DFT results

The initial uptake of bis(ethylcyclopentadienyl)ruthenium after the inhibitor aniline (100 Pa; a full layer wherever it stays) on bare Ru(0001) versus 4H-SiC(0001), with one OH on each top Si atom (precursor pressure of 10 Pa) was studied in transition-state theory on rev-vdW-DF2//r2SCAN+rVV10 (no better than guessing on published processes) (remark: this method missed its lab check on sticking probabilities; first steps on ideal surfaces, not a film's selectivity; this approach missed its lab check on selectivity; uptake on Ru(0001) may be too high; uptake on hydroxylated SiC may be too high), where its log10(rate on Ru(0001) / rate on hydroxylated SiC) at 150 °C equals 32.0, its log10(rate on Ru(0001) / rate on hydroxylated SiC) at 250 °C equals 27.0 and its log10(rate on Ru(0001) / rate on hydroxylated SiC) at 350 °C equals 23.5.
Within HISS, the point defect N_i in alpha-quartz SiO2 (total spin moment of 1 μB in the 0 charge state and 0 μB in the -1 charge state) (remark: this method missed its lab check) is found to have an ε(−/0) − Ev of 5.63 eV and an Ec − ε(−/0) of 3.35 eV.
Within PBEsol at r2SCAN's lattice, the (Al_Si–B_Si) defect complex in 3C-SiC (F-43m) (3C polytype, charge 0, Cs symmetry, local vibrational mode: the only one, mostly of atoms other than the defect's B, in a phonon gap) (remark: its lab check passed, but had no case like this) is found to have a harmonic wavenumber of 698 1/cm.
Within RPBE-D3//r2SCAN+rVV10, HF adsorbed on β-Si3N4(0001) with 6.0 NH2 and 6.0 NH per nm² (coverage 0.67 per nm², intact) (remark: not checked against measurements) is found to have an adsorption energy E_ads (negative = exothermic) of -0.76 eV.
Within HISS, Si substituting for Zn, with H added, near the a-HfO2/a-InGaZn4O7 interface (2.3 Å deep in a-InGaZn4O7, measured from interface 1) (remark: one site in one model; shallow levels aren't counted) is found to have a stable defect charge from VBM to CBM of amorphous InGaZn4O7 of 3 e.
Within rev-vdW-DF2, a 3-layer stack of InSe in AbbA BccB CbbC stacking (sites labeled bottom to top, uppercase for anions and lowercase for cations) (remark: not checked against measurements) is found to have an absolute VBM position (referenced to the vacuum above) of -5.719 eV and a CBM energy referenced to the top-surface vacuum level of -4.986 eV.
the gas-phase reaction BCl2(dmp) → BCl2 + dmp (dmp: 3-dimethylaminopropyl) was studied in PBE0-D3(BJ) (remark: not checked against measurements), where its bond dissociation enthalpy, ΔH_298 equals 513.8 kJ/mol and its entropy change of the reaction at 298 K and 1 bar equals 232 J/(mol K).
An O atom (neighbours Zn at 1.96 Å (which has 4 O), Zn at 2.06 Å (4 O), In at 2.11 Å (6 O), In at 2.13 Å (5 O)) in a-In–Ga–Zn–O with cation ratio In:Ga:Zn = 3:1:2 (pristine structure from quench run 4, 1 eV line broadening, absolute energy scale set by the measured peak of ZnO) was studied in LAK with a full core hole on r2SCAN geometries (remark: such values missed their lab check; a learned potential made the glass), where its O K-edge absorption threshold (taken at a cross-section of 0.25 Mb) equals 531.99 eV, its normalized first moment of the O K-edge XAS spectrum over 528–548 eV equals 538.71 eV, its position of the 1st of 3 absorption peaks at the O K edge equals 534.0 eV, its O K-edge absorption peak energy (2nd of 3 peaks) equals 539.7 eV and its O K-edge photoabsorption peak location (no. 3 of 3) equals 545.6 eV.
An In atom (bonded to 6 O; 3.78 Å from the defect) at an O vacancy holding one H (charge -1; as H on metal; the missing O was bonded to 1 In, 1 Ga and 2 Zn; nearest metals Ga at 1.9 Å, Zn at 2.0 Å, Zn at 2.3 Å, In at 2.9 Å and Zn at 3.5 Å) in a-In–Ga–Zn–O with cation ratio In:Ga:Zn = 1:3:6 was studied in DFT (r2SCAN) (remark: not checked against measurements; a learned potential made the glass; it may ionize in a larger cell; metals trap two of the electrons, and in HSE06 such forms are almost never as stable as charge +1; without the cell's charged background, about 0.2 eV higher per unit of positive charge; with the core hole its sign may differ), where its initial-state In 1s binding energy relative to the average for indium in the defect-free film equals 0.06 eV and its initial-state In 1s core-level binding energy shift relative to the same atom in the defect-free structure equals 0.07 eV.
Within r2SCAN+rVV10, isolated Zn atom on defective free-standing ML 1T-HfS2 (one V_S, upper S sublayer) (remark: this method missed its lab check) is found to have an E_ads at the most favorable site, referenced to the isolated atom, positive for binding of 1.14 eV, an ETS (through-sheet penetration, free atom = 0) of 0.65 eV, an energy at the most stable site relative to bulk Zn of 0.54 eV, an energy relative to bulk Zn at the transition state for passing through of 2.34 eV, an energy at the global minimum site vs. adatom on the pristine sheet of -0.96 eV and an energy relative to an adatom on the pristine sheet at the transition state for passing through of 0.83 eV.
Within scalar-relativistic CCSD(T), an isolated pair of neutral Ru and Sb atoms (lowest electronic state found, relative to the separate atoms) (remark: not checked against measurements) is found to have an interatomic potential at 1 Å of 254.3 eV, an interatomic potential at 1.1 Å of 166.5 eV, an interatomic potential at 1.2 Å of 109.2 eV, an interatomic potential at 1.3 Å of 70.95 eV, an interatomic potential at 1.4 Å of 45.08 eV and an interatomic potential at 1.5 Å of 28.34 eV.
Within RPBE//rev-vdW-DF2, Zn(C2H5)2 adsorbed on Mo(110) precovered with 3.6 C2H5 per nm² (1.12 nm² cell) (remark: the same calculation in rev-vdW-DF2 missed its lab check on clean surfaces; the layer rearranges into a higher form than its reference, and a lower one may exist; an adsorbed state may be short-lived; it may split as it lands) is found to have a change in adsorption energy relative to the clean surface (positive = weaker binding) of 1.00 eV.
Within PBEsol on r2SCAN geometries, interstitial N (0.4 Å outside the electrode's outer plane; nearest its centre are N at 0.0 Å, Al at 2.0 Å and Al at 2.0 Å) in a stack of m-HfO2(001) between two Ti3AlC(001) contacts (remark: atoms' shifts narrowly missed their lab check; one small model of the interface; the stack's own moments are left out) is found to have an initial-state Hf 4f binding energy shift due to the defect, for a single atom 3.4 Å from the defect centre of 0.08 eV, an initial-state contribution to the defect-induced Ti 2p binding-energy shift ΔEB of an individual atom 3.7 Å from the defect center (algebraically lower of 2 distinct shifts at that distance) of -0.06 eV and an initial-state ΔBE(Ti 2p) due to the defect (single atom, higher ΔBE of 2 site types 3.7 Å from defect center) of 0.00 eV.
Within hybrid DFT (HSE06), the point defect Bi_Pb in rhombohedral Pb2ZrTiO6 (R3m) (site 3a, first coordination shell 9 × O, average site–O distance 2.77 Å) (remark: this charge state isn't settled) is found to have a nearest-neighbour distance dNN of Bi (neighbour: O), charge +3 of 2.16 Å, an off-centre displacement of the Bi atom at charge +3 of 0.26 Å, a nearest-neighbour distance dNN of Bi (neighbour: O), charge +1 of 2.16 Å, an off-centre displacement of the Bi atom at charge +1 of 0.31 Å, a nearest-neighbour distance dNN of Bi (neighbour: O), charge 0 of 2.20 Å and an off-centre displacement of the Bi atom at charge 0 of 0.43 Å.
An O atom (bonded to 2 In and 1 Ga; 2.96 Å from the defect) at an O vacancy holding two H (charge +2; as one H on metal and a hydroxyl; the missing O was bonded to 3 In and 1 Zn; nearest metals In at 2.1 Å, In at 2.1 Å, In at 2.6 Å, Zn at 2.7 Å and In at 3.6 Å) in a-In–Ga–Zn–O with cation ratio In:Ga:Zn = 5:1:3 was studied in DFT (r2SCAN) (remark: such values missed their lab check; a learned potential made the glass; includes a lasting rearrangement of the glass), where its ¹⁷O NMR quadrupolar coupling parameter C_Q equals 4.47 MHz and its EFG asymmetry parameter η equals 0.49.
zinc-blende Al0.75Sc0.25N doped with 18.8% Ca on the cation sublattice and compensated by 6.25% vacancies on the N sublattice (fully relaxed Al27Sc12Ca9N45 supercell, one special quasi-random structure) was studied in HSE06 on r2SCAN+rVV10 geometries (remark: this method missed its lab check), where its calculated E_gap (counting any defect levels) equals 1.97 eV.
Hf(OMe)4 adsorbed on diamond(100)-(2×1), with one H on each dimer atom (intact molecule, surface coverage 0.99 nm^-2) was studied in r2SCAN+rVV10, where its deformation energy of the surface equals 0.00 eV, its energy cost of distorting the adsorbate from its free geometry to its adsorbed geometry equals 0.08 eV, its interaction energy of adsorbate and substrate frozen in their adsorbed geometries equals -0.63 eV and its nonlocal dispersion component of E_ads equals -0.48 eV.
Within DFT (r2SCAN), the point defect Na_In in c-In2O3 (neutral defect on the C2 indium site) is found to have an on-site force constant of Na along the softest direction of 5.0 eV/Å², an intermediate principal on-site spring constant k_mid of sodium of 7.4 eV/Å² and an on-site IFC of Na (stiffest axis) of 8.4 eV/Å².
Within HSE06 on r2SCAN+rVV10 geometries, Al0.75Sc0.25N in the flat-layer P6_3/mmc-type hexagonal structure (planarity imposed), 8.33% of cation sites occupied by Gd (fully relaxed Al32Sc12Gd4N48 supercell, one special quasi-random structure) (remark: not checked against measurements) is found to have an energy relative to the wurtzite phase of 137.3 meV per formula unit.
the gas-phase dissociation BBr3(thf) → BBr3 + THF (thf: tetrahydrofuran) was studied in B2GP-PLYP-D3(BJ)//ωB97X-D3(BJ) (remark: not checked against measurements), where its bond dissociation energy D_0 equals 0.85 eV.
Within rev-vdW-DF2, W(N(CH3)2)2 adsorbed on W(110) is found to have a total net Bader charge summed over the adsorbate atoms of -0.57 e, a ΔΦ upon adsorption (1 adsorbate per 1.14 nm²) of -1.24 eV and a highest-frequency harmonic mode of the adsorbate of 2990 1/cm.
An In atom (bonded to 6 O; 3.49 Å from the defect) at an O vacancy (charge 0; the missing O was bonded to 2 In and 2 Zn; nearest metals In at 1.5 Å, Zn at 1.9 Å, In at 2.6 Å, Zn at 3.0 Å and Zn at 3.0 Å) in amorphous In-Zn oxide (In:Zn = 1:2) was studied in LAK on r2SCAN geometries (remark: such values missed their lab check, which had only other elements; a learned potential made the glass; the sign means little, as η is near 1), where its C_Q(¹¹⁵In) equals 117 MHz.
a 5-layer stack of WSe2 in AbA CaC BcB CaC AcA stacking (sites labeled bottom to top, uppercase for anions and lowercase for cations) was studied in rev-vdW-DF2 with spin-orbit coupling (remark: not checked against measurements), where its atom-averaged electrostatic potential of layer 2 minus that of layer 1 (counting from the bottom) equals 61.3 mV, its atom-averaged electrostatic potential of layer 3 minus that of layer 2 (counting from the bottom) equals 51.4 mV, its atom-averaged electrostatic potential of layer 4 minus that of layer 3 (counting from the bottom) equals -50.7 mV and its atom-averaged electrostatic potential of layer 5 minus that of layer 4 (counting from the bottom) equals -10.7 mV.
the dissociation of gaseous NHBr2⁺ into NBr2 and H⁺ was studied in ωB97M-V//ωB97X-D3(BJ) (remark: not checked against measurements), where its dissociation energy at 0 K equals 7.85 eV.